{"compound": "UBiBaKO7", "space_group": "No. 74", "system": "temperature: 900, bands: hse06, carriers: electrons, doping: 19", "method": "AMSET without the carriers' screening of phonons (r²SCAN's bands fitted to HSE06's, without spin-orbit coupling)", "AMSET-calculated electron mobility μ_e at 900 K [cm2/V·s]": 1, "AMSET electron mobility along the second-best axis at 900 K [cm2/V·s]": 0.0, "POP share of the total electron scattering rate at 900 K (pure crystal) [%]": 94, "intrinsic electron–polar-phonon scattering rate at 900 K [per ps]": 1082.9, "μ_n from AMSET at 900 K and 10¹⁹ electrons/cm³ [cm2/V·s]": 1, "electrical conductivity at an electron concentration of 10¹⁹ cm⁻³ and 900 K (AMSET) [S/cm]": 1}